{"compound": "Ca3Zn4Ge4", "space_group": "Immm", "method": "r²SCAN", "unscreened free-carrier plasma energy ħω_p [eV]": 2.42, "minimum Drude plasma frequency over polarization directions [eV]": 1.33, "lowest plasmon excitation energy [eV]": 14.56, "solar absorptance of an opaque sample [%]": 48, "VLT (10 nm film) [%]": 14, "hyperbolic bandwidth [eV]": 0.12}
{"compound": "tetragonal Hf-W-Zn compound Hf2WZn", "space_group": "#123", "method": "r²SCAN", "reflectance trough wavelength [nm]": 480, "minimum reflectance of the dip [%]": 42}
{"compound": "hexagonal Mo-Ga-Al compound MoGaAl4", "space_group": "#182", "method": "r²SCAN", "Drude plasma frequency [eV]": 3.77, "root-mean-square Fermi velocity [×10⁵ m/s]": 7.47, "bulk resistivity × electron mean free path [×10⁻¹⁶ Ω m²]": 26.4, "ħω_p,min [eV]": 3.62, "maximum plasma energy ħω_p [eV]": 3.84, "ρλ product along the best axis [×10⁻¹⁶ Ω m²]": 24.8}
{"compound": "Mg4Te3S", "space_group": "Pmn21", "method": "r2SCAN+rVV10", "Bader partial charge averaged over Mg sites [e]": 1.63, "Bader partial charge averaged over Te sites [e]": -1.60, "Bader partial charge averaged over S sites [e]": -1.71}
{"compound": "tetragonal SrCu4BiP2 (strontium copper bismuth phosphide)", "space_group": "#123", "method": "r²SCAN", "interband ε2 at 0.5 eV": 44, "interband ε2 at 0.75 eV": 41, "interband ε2 at 1 eV": 20, "interband ε2 at 1.25 eV": 14, "interband ε2 at 1.5 eV": 9.0, "interband ε2 at 2 eV": 11}
{"compound": "rhombohedral Au-In-Ga compound Au4InGa2", "space_group": "#166", "method": "r²SCAN", "mean imaginary part of the interband dielectric function from 800 to 2500 nm": 52}
{"compound": "monoclinic Mg-Pd-Sn compound MgPd3Sn", "space_group": "#15", "method": "r²SCAN", "Bader partial charge averaged over Mg sites [e]": 1.61, "Bader partial charge averaged over Pd sites [e]": -0.71, "Bader partial charge averaged over Sn sites [e]": 0.53}
{"compound": "triclinic RbCON4H", "space_group": "#2", "method": "r²SCAN", "elastic constant C45 [GPa]": -0.5, "elastic constant C46 [GPa]": -0.1, "elastic constant C56 [GPa]": -1.9}
{"compound": "Bi2CuSbS5", "space_group": "Cmc21", "method": "HSE06", "calculated min. direct gap [eV]": 1.24, "calculated band gap including spin-orbit coupling [eV]": 0.77, "calculated minimum direct band gap with spin-orbit coupling [eV]": 0.77}
{"compound": "hexagonal Ba3CaFe2O9 (barium calcium iron oxide)", "space_group": "#194", "method": "r2SCAN+U", "largest local spin moment inside an integration sphere [μB]": 2.55, "stabilization energy of the best altermagnetic state over the best competing magnetic state [meV per magnetic atom]": -8.7}
{"compound": "orthorhombic SrZn2Sb2 (strontium zinc antimonide)", "space_group": "#38", "method": "r2SCAN+rVV10", "real part of the dielectric function at 633 nm": 18, "imaginary part of the dielectric function at 633 nm": 3.8}
{"compound": "monoclinic Sr3CaIr2O9 (strontium calcium iridium oxide)", "space_group": "#14", "method": "r²SCAN", "elastic constant C44 [GPa]": 68.2, "elastic constant C55 [GPa]": 69.1, "elastic constant C66 [GPa]": 75.9, "elastic constant C15 [GPa]": 5.5, "elastic constant C25 [GPa]": -21.8, "elastic constant C35 [GPa]": 15.4}